DFT results

r2SCAN+rVV10 run on AgNi2AsO6 (space group R3), Pb substituting for Ag, 1 in 4 finished: substitution energy = -1.94 eV
DFT (r2SCAN) run on Ca2Au3Bi (space group P6/mmm, #191), substitutional Na on the Ca site (next to 12 Au and 2 Ca), on 1 of 12 sublattice sites finished: substitution energy = 1.83 eV
MACE-MPA-0 (machine-learned potential) run on Al2CS (space group P-4m2, #115), substitutional Hg on the Al site, on 1 of 16 sublattice sites finished: substitution energy = 3.09 eV
hybrid DFT (HSE06) run on Ti3SiO (space group Cmcm, #63), substitutional Ge on the Si site, on 1 of 6 sublattice sites finished: substitution energy = 0.35 eV
OFR2 run on Ti5Ir3 (space group P4/mmm, #123), substitutional Mo on the Ti site (site 3 of 3), on 1 of 20 sublattice sites (remark: doubtful: it includes the strain energy of another functional's geometry) finished: substitution energy = 1.12 eV
DFT (r2SCAN) run on CaCuAs (space group P31m, #157), substitutional Ni on the Cu site, on 1 of 9 sublattice sites finished: substitution energy = 0.39 eV
BLYP run on dinickel germanide (space group P63/mmc, #194), substitutional Au on the Ni site (14-fold site), on 1 of 24 sublattice sites (remark: doubtful: it includes the strain energy of another functional's geometry) finished: substitution energy = 0.97 eV
DFT-PBEsol run on Sr5Al5Sn (space group P-6m2, #187), substitutional Hg on the Al site (3-fold site), on 1 of 20 sublattice sites (remark: doubtful) finished: substitution energy = -0.51 eV
DFT-PBEsol run on Cu3BiS4 (space group Pmn21, #31), substitutional Sn on the Bi site, on 1 of 4 sublattice sites finished: substitution energy = -0.94 eV
DFT-PBEsol run on Ag3Al (space group C2/m, #12), substitutional Ga on the Al site, on 1 of 8 sublattice sites finished: substitution energy = 0.25 eV
PET-OMat-S (machine-learned potential) run on ditantalum silicide (space group I4/mcm, #140), substitutional Zn on the Si site, on 1 of 8 sublattice sites finished: substitution energy = 1.66 eV
PET-OMat-S (machine-learned potential) run on V2MoCr (space group Fm-3m, #225), substitutional Mn on the Mo site, on 1 of 8 sublattice sites finished: substitution energy = -0.34 eV
BEEF-vdW run on NiAl2O4 (space group I41/amd), Rh substituting for Ni, 1 in 4 (remark: doubtful: it includes the strain energy of another functional's geometry) finished: substitution energy = 2.14 eV
hybrid DFT (HSE06) run on ordered Cd0.75Hg0.25Te (space group Amm2, #38), substitutional S on the Te site (next to 4 Cd), on 1 of 16 sublattice sites (remark: doubtful: it includes the strain energy of another functional's geometry) finished: substitution energy = -0.15 eV
DFT (r2SCAN) run on AgCu2Al4 (space group R-3m, #166), substitutional Zn on the Al site (next to 12 Al), on 1 of 16 sublattice sites finished: substitution energy = 0.11 eV
hybrid DFT (HSE06) run on RbAgO2 (space group Pmmm), F substituting for O, 1 in 16 finished: substitution energy = -1.74 eV